Computed values

compound, symmetry, case, expt., theory, remark, result
Ca5InGa2, I4/mcm, "Zn substituting for Ga, 12.5% Zn", -, HSE12s, -, density of electronic states g(E) within roughly 0.4 eV on either side of the Fermi level 0.612 states/eV per atom
triclinic Al2 B7 C1 Mo2, "P1, triclinic", middle pair, -, r2SCAN, -, minimum distance between the two carbon atoms 2.921 Å
Y2PdGa, P4/mmm, "Si substituting for Ga, 1 in 8", -, HSE12s, -, density of electronic states g(E) within roughly 0.4 eV on either side of the Fermi level 0.462 states/eV per atom
Rb2MgCl2Br2, I4/mmm, "neutral Br vacancy, 35-atom cell, from the pure elements", -, PBEsol+D3, doubtful: it includes the strain energy of another functional's geometry, energy of formation 4.92 eV
rhombohedral C2 Mn1 O6, "R-3, rhombohedral", "atomically thin sheet, 1 layer", -, HISS, -, theoretical band gap E_g 3.91 eV
triclinic CdS (cadmium(II) sulfide), "P1, triclinic", "neutral sulfur vacancy defect (site 2 of 6), 36-atom cell, Cd-rich", -, rev-vdW-DF2, doubtful: it includes the strain energy of another functional's geometry, energy of formation 0.83 eV
Ge2TeS2, Cc, "neutral S vacancy (2-fold site), 30-atom cell", -, r²SCAN0, -, theoretical largest E_g near the Fermi energy 2.617 eV; theoretical electronic gap between occupied and empty levels 2.617 eV
In7AsSb6, R3m, "neutral In vacancy (site 7 of 7), 42-atom cell", -, r2SCAN, -, density of electronic states g(E) within roughly 0.4 eV on either side of the Fermi level 0.229 states/eV per atom
alpha-dirubidium telluride (010), -, 11.0 Å film, Rb2Te (phase not stated): ionisation energy = 3.7 eV (photoemission threshold), HISS, -, ionization potential (IP) 3.79 eV
orthorhombic Ba2 S3 Sr1 (100), "Immm, orthorhombic", 11.0 Å film, -, r2SCAN, -, ionization potential (IP) 3.92 eV
tetragonal Bi1 La1 Pd6, "P4/mmm, tetragonal", "palladium-site nickel (next to 4 La and 8 Pd), 1 in 24", -, HSE06, -, density of electronic states g(E) within roughly 0.4 eV on either side of the Fermi level 0.291 states/eV per atom
hexagonal As1 Mn1 Nb1, "P-62m, hexagonal", -, -, HSE06, not the ground state, magnetic moment per atom 1.23 μ_B/atom
orthorhombic Al3 As2 In2 P3, "Imm2, orthorhombic", -, -, r²SCAN+D3(BJ)-ATM, -, orientationally averaged effective hole mass (harmonic average) 0.271 m₀
tetragonal perovskite barium titanium oxide, -, "titanium-site hafnium, 12.5% Hf", BaTiO3 (P4mm): band gap = 3.3 eV (n-type), ωB97X, -, theoretical largest E_g near the Fermi energy 8.454 eV; theoretical electronic gap between occupied and empty levels 8.454 eV
tetragonal Cu4 Ni4 Ru1, "I4/mmm, tetragonal", -, -, MACE-MPA-0 (machine-learned potential), -, E_f 0.13 eV per atom
tetragonal Cu2 Rh1 Ti1, "P4/mmm, tetragonal", "neutral copper vacancy defect, 32-atom cell, from the pure elements", -, r2SCAN, -, energy of formation 1.07 eV
orthorhombic ordered Sb2Se1.5Te1.5 (010), "Immm, orthorhombic", 12.1 Å film, -, LDA, -, WF 4.49 eV
Hf2 Pt1 S3 Se3, -, "selenium-site bismuth (site 1 of 3) in a sheet, 1 in 9", -, MS1, doubtful, cell spin magnetic moment 0.333 Bohr magnetons; maximum site-projected spin moment 0.080 Bohr magnetons
MgHg2SeTe2, Cm, -, -, PBEsol, -, compression modulus 42 GPa
monoclinic C3 Ge5 Si5 Sn3, "Pm, monoclinic", "neutral silicon vacancy defect (site 2 of 5), 32-atom cell", -, rev-vdW-DF2, -, density of electronic states g(E) within roughly 0.4 eV on either side of the Fermi level 0.160 states/eV per atom
Mg5PdZn2, Fmmm, "Cu substituting for Pd, 1 in 4", -, HSE06, -, substitutional energy 1.66 eV
rhombohedral Mg1 S2 Sc1 (11-20), "R-3m, rhombohedral", 9.0 Å film, -, mBEEF, -, theoretical band gap E_g 0.00 eV
triclinic Cd2 Hg2 Se3 Te1, "P1, triclinic", "neutral selenium vacancy defect (site 3 of 3), 32-atom cell, from the pure elements", -, r2SCAN, -, energy of formation 1.50 eV
monoclinic Al1 Ga1 In2 P4, "Pc, monoclinic", -, "Al0.25Ga0.25In0.5P (alloy, F-43m): band gap = 2.25 eV (disordered alloy, at direct-indirect crossover composition)", r2SCAN, -, theoretical largest E_g near the Fermi energy 1.622 eV; theoretical electronic gap between occupied and empty levels 1.622 eV